DD-PBE0 on HSE06 geometries gives an yttrium dopant on an aluminum site neighboring a magnesium dopant on an aluminum site in alpha-alumina (charge +1, spin 1, about C1 symmetry, nucleus: Mg with 5 O at 1.88 to 2.41 Å, part of the defect, 2.51 Å from the atom with the most spin) an e²qQ/h for ²⁵Mg of 16.2 MHz and a spin density integrated over the atom's Voronoi cell of -0.002 electrons.
RPBE on r²SCAN geometries gives a magnesium dopant on a silicon site in orthorhombic dinickel silicide (Ni2Si) (Pnma, orthorhombic) (remark: not checked against measurements) a dissolution energy of Mg with elemental bulk Mg and Si as reference states of 1.00 eV.
hybrid DFT (HSE06) gives a tantalum dopant on a hafnium site neighboring a sulfur dopant on an oxygen site in baddeleyite-type hafnium oxide (charge 0, spin 1/2, on the O site with 3 Hf at a mean 2.08 Å, about C1 symmetry, nucleus: Hf with 6 O at 2.04 to 2.34 Å and 1 S at 2.38 Å, 4.43 Å from the atom with the most spin) a spin density integrated over the atom's Voronoi cell of 0.010 electrons, an atomic s spin population ρs (PAW sphere) of 0.001 electrons, a local p-channel spin population (PAW-sphere projection) of 0.001 electrons and a d-projected spin magnetization within the atom's PAW sphere of 0.007 electrons.
PBEsol on HSE06 geometries predicts that Be on C's site next to interstitial C in C (Fd-3m) (charge -1, spin 1/2, about C1 symmetry, nucleus: C with 4 C at 1.49 to 1.56 Å, 2.17 Å from the atom with the most spin) (remark: this charge is never the stable one) has an A_iso(¹³C) of 38.0 MHz, an anisotropic ¹³C HFC A_aniso (A∥ = A_iso + 2A_aniso) of 3.75 MHz and a spin density integrated over the atom's Voronoi cell of 0.033 electrons.
DFT (r2SCAN) predicts that Si3Ge (P-4m2) with Ga on 0.521% of the Si sites (1.9×10²⁰ cm⁻³) (ordered alloy, periodic array of neutral dopants, site beside 2 Si and 2 Ge, at the undoped r2SCAN lattice, site symmetry mm2, no spin-orbit coupling) (remark: the same calculation in HSE06 missed its lab check; another form is close in energy, and other methods may prefer it) has a calculated Eg(charged) − Eg(neutral) for the undoped host with as many holes in jellium of 0.004 eV, an optical effective mass of the undoped host with the same number of holes in a jellium background of 0.315 m_0 and an unscreened plasma energy of the undoped host at the same hole concentration with a jellium background of 0.908 eV.
DFT (PBEsol) gives the P21/c monoclinic phase of Hf0.5Zr0.5O2 with La dopants on 6.25% of cation sites and Ta co-dopants on 6.25% (film constrained in plane to the (001) net of the polar phase, biaxially strained by -2%, own lowest-energy orientation, alloy modeled by one Hf14Zr14La2Ta2O64 SQS) (remark: not checked against measurements) a ΔE relative to the polar Pca2_1 film of -25.1 meV per formula unit.
optB88-vdW//rev-vdW-DF2 predicts that the bond-breaking step IrCl(CO)3* → Ir(CO)3* + Cl* on silicon-precovered iridium (111), 7.8 Si nm⁻² (A = 1.03 nm²) (remark: the same calculation in rev-vdW-DF2 missed its lab check on clean surfaces' barriers; a bond is so stretched that an adsorbate may be little more than its pieces; it may split as it lands; the surface itself rearranges) has an activation barrier relative to the adsorbed reactant of 0.01 eV.
r²SCAN ΔSCF on r²SCAN+rVV10 geometries predicts that an N atom (in a molecule with no bond to the surface; bonded to 2 C and Zr; one of 4 alike) of intact adsorbed Zr(NEtMe)4 on α-cristobalite SiO2(101) with 2.4 OSiMe3 and 2.4 OH per nm² (coverage 0.61 per nm²) (remark: its lab check passed, but had no case like this; one of several forms of this termination) has a N 1s BE (vs. E_vac of the adsorbate-free surface, one-point calibration to experiment) of 401.86 eV.
LAK on r²SCAN geometries predicts that a Ga atom (bonded to 5 O; 2.53 Å from the defect) at an O vacancy (charge +2; the missing O was bonded to 1 In and 2 Ga; nearest metals Ga at 2.5 Å, In at 2.7 Å, In at 3.4 Å, Ga at 3.6 Å and Ga at 3.7 Å) in non-crystalline In-Ga oxide of metal composition In:Ga = 1:5 (remark: such values missed their lab check; a learned potential made the glass; includes a lasting rearrangement of the glass) has a ⁷¹Ga quadrupole coupling constant (C_Q) of 34.6 MHz.
PBEsol on r²SCAN geometries gives Nb migration by the vacancy mechanism in IrAl (Pm-3m) (on Al's site, paired with a vacancy of Al) (remark: not checked against measurements; activation energies built on it missed their lab check) an activation energy for migration in three dimensions of 3.56 eV and an E_saddle,max (solute hops) − E_min (solute–vacancy pair) of 3.56 eV.
PBEsol on HSE06 geometries predicts that the hydrogen interstitial neighboring a calcium dopant on a gallium site in β-gallium oxide (C2/m, monoclinic) (charge +1, spin 1/2, on the Ga site with 6 O at a mean 2.00 Å, about C1 symmetry, nucleus: O with 2 Ga at 1.90 to 2.07 Å and 1 Ca at 2.31 Å, with the most spin) has an isotropic hyperfine parameter a for ¹⁷O of -25.0 MHz, an anisotropic part b of the ¹⁷O hyperfine interaction (A∥ = a_iso + 2b) of -76.0 MHz, a ¹⁷O quadrupole coupling constant of -6.93 MHz and a spin density integrated over the atom's Voronoi cell of 0.520 electrons.
DFT (PBEsol) gives the band of the antisymmetric N-C stretch of CH3 bonded to N (mixed with the rock of CH3 bonded to N; one mode per cell) at the reacting site before the step NMe2* → MeN=CH2* + H* (earlier: NMe2 is adsorbed alone) on bare (0001)-oriented Ru (simulation cell of 1.0 nm²) (remark: not checked against measurements) an infrared intensity I⊥ (per cell, field perpendicular to the surface plane) of 0.1 km/mol.
ωB97M-V/C-PCM//B3LYP-D4 gives the aqueous cleavage of the B-N bond of B(NH2)(OH)-NHB(NH2)2 (a cluster model of boron nitride) by HF (3 further explicit waters, etchant at 1 mol/L, associative path) (remark: this method missed its lab check; probably overstates the barrier, as another protonated group would leave first) an effective activation Gibbs energy at 25 °C (maximum rise above the lowest preceding minimum, reactants included) of 47.9 kJ mol⁻¹ and a log10 of the per-bond transition state theory rate in s⁻¹ at 25 °C in 1 M etchant of 4.4.
r²SCAN+rVV10 gives 2-atom Mn nucleus on H-terminated Si(111) (1 H per top Si) (lowest-energy isomer located, incl. any surface reaction) (remark: this method missed its lab check; an atom lies within the surface; includes the cost of raising sunken adatoms to the surface; it reacts with the surface, and a lower structure may well be missing; its magnetic state differs between methods) an energy gain per atom on clustering of isolated adatoms (positive if clustering is favourable) of 0.07 eV.
transition-state theory on r²SCAN+rVV10 predicts that a single Mn adatom at an A step (with a square microfacet) of Au(111) (remark: this method missed its lab check on barriers; only a scale, as the barrier is under 3 kT) has a rate constant k(25 °C) per path for terrace hops of 7.9e+10 s⁻¹, a rate constant k(100 °C) per path for terrace hops of 1.4e+11 s⁻¹, a rate constant k(250 °C) per path for terrace hops of 2.8e+11 s⁻¹ and a rate constant k(400 °C) per path for terrace hops of 4.1e+11 s⁻¹.
rev-vdW-DF2 predicts that the reaction ZrCpCl3* + SiH3* → ZrCpCl2* + SiH3Cl* on Si-terminated ZrSi2(021) (axes c < a < b) has a d(Zr–Cl) at the transition state for the bond being cleaved of 2.83 Å, a Cl–Si distance in the transition state, forming bond of 2.38 Å, an absolute value of the transition-state imaginary frequency, frozen slab of 39 1/cm, a net Bader charge on the adsorbate in the activated complex of -0.27 e and a ΔE_ZPE‡ for the forward reaction of -0.03 eV.
DFT (r2SCAN) predicts that rhombohedral germanium telluride (GeTe) (R3m, rhombohedral) (polar rhombohedral, pulled along [2-1-13], all other stress components relaxed to zero) has a d(Ge–Te) of the most stretched bond at tensile strain ε = 9.4% of 3.586 Å, a d(Ge–Te) of the most stretched bond at tensile strain ε = 10% of 3.604 Å, a d(Ge–Te) of the most stretched bond at tensile strain ε = 11.2% of 3.636 Å, a d(Ge–Te) of the most stretched bond at tensile strain ε = 12.5% of 3.676 Å and a d(Ge–Te) of the most stretched bond at tensile strain ε = 15% of 3.753 Å.
hybrid DFT (HSE06) predicts that a Ga vacancy near the interface of Si3N4 on the polar faces of Al0.25Ga0.75N (5.8 Å into the Al0.25Ga0.75N from interface 1, the metal face, (0001), of Al0.25Ga0.75N against Si3N4, at a site bonded to 4 N) (remark: one site in one model; a metastable level; a broken-symmetry spin state; this method missed its lab check) has a (+1/0) charge transition level above the VBM of Al0.25Ga0.75N of 0.97 eV, an EC − Et (+1/0, Al0.25Ga0.75N) of 2.75 eV, a (+1/0) charge transition level above the VBM of amorphous Si3N4 of 0.14 eV and a CTL (+1/0) depth below the a-Si3N4 CBM of 4.30 eV.
RPBE//r²SCAN+rVV10 gives the reaction HCl(g) → HCl(surface, split or whole) on initially bare tetragonal SrTiO3(001), SrO-ended, after adsorbing 14.9 HCl per nm² (1.21 nm² cell) (remark: not checked against measurements; a lower structure may exist; a rebuilt layer, which a real surface needn't reach) an avg. reaction energy, zero to current coverage of -1.11 eV and an average reaction energy from 9.9 per nm² to this coverage of -0.46 eV.
TASK on r²SCAN geometries gives zinc-doped Si3Ge (P-4m2) containing 7.5×10²⁰ cm⁻³ of substitutional Zn_Si (2.08% of that sublattice) (long-range-ordered alloy, q = 0 dopant with periodic images, nearest neighbors 2 Si and 2 Ge, r2SCAN lattice of the undoped host, site point group mm2, no SOC) (remark: not checked against measurements; another form is close in energy, and other methods may prefer it) a doping-induced shift of the lowest VBM-derived level of -0.777 eV, a spectral weight (SW) of the lowest of the levels split from the top of the valence band of 7 %, an energy shift upon doping of the second-lowest component of the split valence band maximum of 0.232 eV, a spectral weight carried by the second-lowest component of the split valence band maximum of 44 %, an energy shift with doping of the third-lowest level split from the valence band edge of 0.291 eV and a spectral weight of the third-lowest split valence-band-edge level of 42 %.
hybrid DFT (HSE06) gives a tantalum dopant on a titanium site in rutile titanium dioxide (charge state 0, total spin 1/2, approximate point group C2v) (remark: the defect's images may have set the spin's place) a total spin population on the O atoms of 0.04 electrons, a total spin population on the Ta atoms of 0.00 electrons and a total spin population on the Ti atoms of 0.95 electrons.
HSE06 at r²SCAN's lattice gives an oxygen dopant on a nitrogen site neighboring a beryllium dopant on an aluminum site in aluminum nitride (AlN) (charge 0, Cs symmetry, local vibrational mode: the only one, in a phonon gap) (remark: its lab check passed, but had no case like this) a harm. freq. of 594 1/cm.
PBEsol + non-self-consistent spin-orbit coupling on rescaled r²SCAN geometries gives a freestanding 0.69-nm-thick (010)-oriented thin film of orthorhombic palladium monosilicide (PdSi) (Pnma, orthorhombic) (number of atomic layers: 4, T: 300 K, transport axis: [001]) (remark: not checked against measurements) a ballistic electrical conductance per unit transverse length of 3.37 G₀/nm, a specific ballistic conductance Gb/A of 0.381 ×10¹⁵ S/m², a ballistic conductance per unit area relative to bulk of 0.824 and a CRTA conductivity divided by the bulk value at identical τ of 0.562.
r²SCAN+rVV10 gives the reaction As-As + HF → As-F + H-As of one molecule with one As-As bond in amorphous-phase As2Se3 (at one 2.46 Å bond picked as typical, with the attacked As bonded to 2 Se and 1 As, and the leaving As to 2 Se and 1 As at angles of 88° and 105° to the bond, with the molecule beside it, before it reacts) (remark: a learned potential made the glass) an attacked-As Bader charge of 0.37 e, a Bader charge on the leaving As atom of 0.35 e, a QTAIM charge of the molecule's F atom of -0.82 e and a Bader effective charge of the H atom that undergoes transfer of 0.72 e.
r²SCAN ΔSCF predicts that an In atom (neighbours O at 2.08, 2.16, 2.17, 2.17, 2.32 and 2.32 Å; nearest metal Ga at 3.02 Å; 3.78 Å from the defect) at interstitial H (charge +1; as a hydroxyl; nearest metals In at 2.4 Å, Ga at 2.4 Å, Ga at 2.5 Å, In at 2.6 Å and In at 3.8 Å) in non-crystalline In-Ga oxide of metal composition In:Ga = 1:1 (remark: not checked against measurements; a learned potential made the glass; without the cell's charged background, about 0.2 eV higher per unit of positive charge) has an In 3d core-level shift (CLS) from the mean In binding energy in the pristine film of 0.17 eV.
r²SCAN+rVV10 gives the reaction 1/2 H2(g) → H(surface) on initially bare GaAs(110), after adsorbing 1.5 H per nm² (1.35 nm² cell) (remark: this method missed its lab check on metals) an avg. reaction energy, zero to current coverage of -0.09 eV.
LAK on r²SCAN geometries gives a Zn atom (neighbours O at 1.87, 1.90, 2.02 and 2.23 Å; nearest metal Zn at 2.86 Å; 2.55 Å from the defect) at an O vacancy (charge +2; the missing O was bonded to 1 In and 3 Zn; nearest metals Zn at 1.8 Å, In at 2.5 Å, Zn at 2.5 Å, Zn at 2.6 Å and In at 3.3 Å) in non-crystalline In-Zn oxide of metal composition In:Zn = 1:2 (remark: such values missed their lab check; a learned potential made the glass; includes a lasting rearrangement of the glass; the sign means little, as η is near 1) a zinc-67 quadrupolar coupling C_Q of -34.2 MHz and an EFG tensor asymmetry of 0.98.
harmonic transition-state theory on RPBE//rev-vdW-DF2 gives the CH3CH2CH2CH* → CH3CH2CH2C* + H* step on the (001) face of Al/Cu-terminated η2-CuAl, indexed with b < c < a a decadic logarithm of the forward rate coefficient in s⁻¹ at 200 °C of -5.0, a decadic logarithm of the forward rate coefficient in s⁻¹ at 300 °C of -1.8, a decadic logarithm of the forward rate coefficient in s⁻¹ at 400 °C of 0.5 and a log10 of the reverse rate constant in s⁻¹ at 300 °C, per site at unit coverages of 3.0.
G0W0@ωB97X-D3(BJ)//ωB97X-D3(BJ) predicts that gaseous CoI(CO)3 (name: tricarbonyliodocobalt) (remark: not checked against measurements; a ground state's spin is unsure) has a binding energy of the occupied level numbered 1 from the HOMO, degenerate sets counted once of 8.6 eV, a binding energy of the occupied level numbered 2 from the HOMO, degenerate sets counted once of 8.8 eV, a binding energy of the occupied level numbered 3 from the HOMO, degenerate sets counted once of 8.8 eV, a binding energy of the occupied level numbered 4 from the HOMO, degenerate sets counted once of 9.3 eV, a binding energy of the occupied level numbered 5 from the HOMO, degenerate sets counted once of 9.4 eV and a binding energy of the occupied level numbered 6 from the HOMO, degenerate sets counted once of 10.2 eV.
r²SCAN+rVV10 predicts that yttrium-doped HfO2 in the polar Pca2_1 phase, Y on 12.5% of cation sites with compensating V_O on 3.12% of O sites ((001) growth plane, +2% biaxial strain, disorder represented by a single quasi-random Hf28Y4O62 supercell) has a mass density of 9.456 g cm⁻³ and an effective polar phonon wavenumber of 274 1/cm.
HISS predicts that a V_As defect in the vicinity of the interface between Al2O3 and the In-terminated (001) surface of InAs (2.0 Å deep in InAs, measured from interface 1 (upper cation-terminated (001) face of InAs against Al2O3), 4 In neighbours) (remark: one site in one model; one charge is only metastable; includes a wider rearrangement of the stack; not converged with the cell's size; the same calculation in HSE06 missed its lab check) has a (-2/-3) charge transition level above the VBM of InAs of 1.35 eV.
DFT (r2SCAN) predicts that zinc blende Al0.75Sc0.25N with C on 2.08% of the anion sites and O on 2.08% of the anion sites (stress-free, one quasi-random Al36Sc12CN46O cell) (remark: not checked against measurements) has a unit-cell parameter a of 4.499 Å.